Calculated properties

Fe<sub>3</sub>Mg<sub>4</sub>Ca<sub>4</sub>H<sub>22</sub> (P-43m, no. 215) | r²SCAN | electron Fröhlich parameter α<sub>e</sub>: 2.60 | e⁻ polaron binding energy: 144 meV | conduction-band polaron mass: 1.6 m_0 | mean polar LO phonon energy: 53 meV
LiSb<sub>3</sub>O<sub>8</sub> (P2<sub>1</sub>/c, no. 14) | r²SCAN | electron Fröhlich parameter α<sub>e</sub>: 1.34 | e⁻ polaron binding energy: 99 meV | conduction-band polaron mass: 0.44 m_0 | Fröhlich electron-phonon coupling parameter for holes: 2.92 | binding energy of the hole polaron: 221 meV | m* (hole polaron): 3.1 m_0
InO<sub>2</sub>H (Pmn2<sub>1</sub>, no. 31) | r²SCAN | electron Fröhlich parameter α<sub>e</sub>: 1.18 | e⁻ polaron binding energy: 88 meV | conduction-band polaron mass: 0.33 m_0 | Fröhlich electron-phonon coupling parameter for holes: 4.32 | binding energy of the hole polaron: 338 meV | mean polar LO phonon energy: 73 meV
kyawthuite (BiSbO<sub>4</sub>) (C2/c, no. 15) | r²SCAN | electron Fröhlich parameter α<sub>e</sub>: 2.38 | e⁻ polaron binding energy: 144 meV | Fröhlich electron-phonon coupling parameter for holes: 4.26 | binding energy of the hole polaron: 266 meV | mean polar LO phonon energy: 58 meV
BiSbTe<sub>3</sub> (R3m, no. 160) | r2SCAN+rVV10 and r2SCAN | electron Fröhlich parameter α<sub>e</sub>: 0.249 | e⁻ polaron binding energy: 3.8 meV | conduction-band polaron mass: 0.13 m_0 | Fröhlich electron-phonon coupling parameter for holes: 0.262 | binding energy of the hole polaron: 4.0 meV | m* (hole polaron): 0.15 m_0
BaSiAs2 (I-42d) | r2SCAN+rVV10 and r2SCAN | electron Fröhlich parameter α<sub>e</sub>: 0.640 | e⁻ polaron binding energy: 14 meV | conduction-band polaron mass: 0.46 m_0 | Fröhlich electron-phonon coupling parameter for holes: 0.587 | binding energy of the hole polaron: 13 meV | m* (hole polaron): 0.41 m_0
BaSnOTe (Pnma) | r2SCAN+rVV10 and r2SCAN | electron Fröhlich parameter α<sub>e</sub>: 1.17 | e⁻ polaron binding energy: 25 meV | conduction-band polaron mass: 0.32 m_0 | Fröhlich electron-phonon coupling parameter for holes: 1.91 | binding energy of the hole polaron: 42 meV | m* (hole polaron): 0.83 m_0
NbBa<sub>3</sub>NaO<sub>6</sub> (R-3c, no. 167) | r²SCAN | electron Fröhlich parameter α<sub>e</sub>: 3.33 | e⁻ polaron binding energy: 214 meV | conduction-band polaron mass: 2.4 m_0 | Fröhlich electron-phonon coupling parameter for holes: 6.62 | mean polar LO phonon energy: 61 meV
cubic perovskite SrGeO<sub>3</sub> | r²SCAN | electron Fröhlich parameter α<sub>e</sub>: 1.08 | e⁻ polaron binding energy: 82 meV | conduction-band polaron mass: 0.22 m_0 | Fröhlich electron-phonon coupling parameter for holes: 3.03 | binding energy of the hole polaron: 236 meV | m* (hole polaron): 3.3 m_0
SnF<sub>4</sub> (I4<sub>1</sub>/amd, no. 141) | r²SCAN | electron Fröhlich parameter α<sub>e</sub>: 3.21 | e⁻ polaron binding energy: 166 meV | conduction-band polaron mass: 0.95 m_0 | Fröhlich electron-phonon coupling parameter for holes: 8.64 | mean polar LO phonon energy: 49 meV
SnHfO<sub>3</sub> (R-3, no. 148) | r2SCAN+rVV10 and r2SCAN | electron Fröhlich parameter α<sub>e</sub>: 2.31 | e⁻ polaron binding energy: 165 meV | conduction-band polaron mass: 1.8 m_0 | Fröhlich electron-phonon coupling parameter for holes: 1.60 | binding energy of the hole polaron: 114 meV | m* (hole polaron): 0.75 m_0
Mg<sub>2</sub>AgF<sub>5</sub> (Cmcm, no. 63) | r²SCAN | electron Fröhlich parameter α<sub>e</sub>: 3.59 | e⁻ polaron binding energy: 191 meV | conduction-band polaron mass: 1.3 m_0 | Fröhlich electron-phonon coupling parameter for holes: 12.4 | mean polar LO phonon energy: 51 meV
NbNdNaKO<sub>5</sub> (P4/nmm, no. 129) | r²SCAN | electron Fröhlich parameter α<sub>e</sub>: 3.50 | e⁻ polaron binding energy: 189 meV | conduction-band polaron mass: 1.9 m_0 | Fröhlich electron-phonon coupling parameter for holes: 6.11 | mean polar LO phonon energy: 52 meV
BaAg2SiS4 (I222) | r²SCAN | electron Fröhlich parameter α<sub>e</sub>: 1.16 | e⁻ polaron binding energy: 29 meV | conduction-band polaron mass: 0.35 m_0 | Fröhlich electron-phonon coupling parameter for holes: 1.49 | binding energy of the hole polaron: 37 meV | m* (hole polaron): 0.62 m_0
Al<sub>2</sub>BeSiN<sub>4</sub> (I-42m, no. 121) | r²SCAN | electron Fröhlich parameter α<sub>e</sub>: 0.796 | e⁻ polaron binding energy: 93 meV | conduction-band polaron mass: 0.44 m_0 | Fröhlich electron-phonon coupling parameter for holes: 2.01 | binding energy of the hole polaron: 238 meV | m* (hole polaron): 2.3 m_0
cubic SnCsBr<sub>3</sub> | r2SCAN+rVV10 and r2SCAN | electron Fröhlich parameter α<sub>e</sub>: 1.70 | e⁻ polaron binding energy: 34 meV | conduction-band polaron mass: 0.39 m_0 | Fröhlich electron-phonon coupling parameter for holes: 0.714 | binding energy of the hole polaron: 14 meV | m* (hole polaron): 0.049 m_0